Calculated properties

Formula & Symmetry & Case & Functional & Remark & Calculated band gap [eV] \\
\hline
VNaK2Se4 & Fddd & - & HSE06 & - & 2.1 \\
TiSmO2N & P21 & - & r2SCAN & 4f levels left out & 2.1 \\
Pt2Ni & P-3m1 & spin-unpolarized & r²SCAN+rVV10 & - & 0.0 \\
Cd2Ca6As2S5 & R-3m & - & HSE06 & - & 1.2 \\
PbVO3(OH) & P-1 & - & HSE06 & - & 3.8 \\
SrBeF4 & Cmcm & - & HSE06 & - & 9.7 \\
Mg4GeBiI & P-3m1 & - & r²SCAN+rVV10 & - & 0.8 \\
BeCdSe2 & I-42d & - & HSE06 & - & 2.8 \\